crystal & symmetry & system & theory & remark & result \\
\hline
dried amorphous SiO$_{2}$ substrate with exposed, strained silicon sites and 1.4 × 10¹⁴ free OH groups per cm² & - & O atom (in C4H10O3P; bonded to P, and to Si of the surface) of reacted BuPO3H2 (split into C4H10O3P (on Si) and H (on O)), surface concentration Γ = 0.69 nm⁻² & r2SCAN on r2SCAN+rVV10 geometries & one small patch, and a learned potential made the glass; the surface is metastable, as it has a lower form; other products may be lower & Bader charge of O (ground state) -1.59 e; Bader charge of O (with the core hole, counting its charge) -0.91 e; adsorbate's gain of Bader electrons with the core hole (which overstates the charge transfer) 0.14 \\
hydroxylated m-HfO$_{2}$($\bar{1}$11) with terminal and bridging OH coverages of 2.3 and 2.3 nm⁻² & - & O atom (in C9H21HfO3; bonded to C and Hf) of the adsorbed product of the step O-H* + Hf(OiPr)4 → O-Hf(OiPr)3* + iPrOH, surface concentration Γ = 0.76 nm⁻² & r2SCAN on r2SCAN+rVV10 geometries & the product may have lower forms & Bader charge of O (ground state) -1.24 e; Bader charge of O (with the core hole, counting its charge) -0.72 e; adsorbate's gain of Bader electrons with the core hole (which overstates the charge transfer) 0.21 \\
HfZrO4 & Pc & Si on Hf's site, polar orthorhombic phase, Hf and Zr in alternate (001) planes, charge 0, atom: O with 1 Si at 1.62 Å, 1 Hf at 2.28 Å and 1 Zr at 2.30 Å, 1.6 Å from the defect & r2SCAN & - & Bader charge of O (ground state) -1.51 e; change in the Bader charge of O (from the perfect crystal) -0.19 e \\
bare amorphous InGaZnO4 & - & O atom (bonded to C, and to Ga of the surface) of intact adsorbed CO2, coverage 0.86 per nm² & r2SCAN on r2SCAN+rVV10 geometries & one small patch, and a learned potential made the glass; a bond of the surface opens & Bader charge of O (ground state) -1.22 e; Bader charge of O (with the core hole, counting its charge) -0.69 e; adsorbate's gain of Bader electrons with the core hole (which overstates the charge transfer) 0.39 \\
alpha-alumina & - & Na at the Al position, charge state -2 & r2SCAN & - & Bader charge of O (one atom 4.2 Å from the defect's centre) -1.68 e \\
hydroxylated wurtzite ZnO(0001), with 5.6 bridging OH per nm² & - & surface O atom (bonded to H and Zn, and to Ga of the adsorbate; donating an H bond to O; 0.4 Å above the adsorbate-free surface's top heavy atom) beside the adsorbed product of the step O-H* + GaMe3 → O-GaMe2* + CH4, coverage 0.92 per nm² & r2SCAN on r2SCAN+rVV10 geometries & the slab has an unscreened polarization field; the product may have lower forms & Bader charge of O (ground state) -1.31 e; Bader charge of O (with the core hole, counting its charge) -1.02 e \\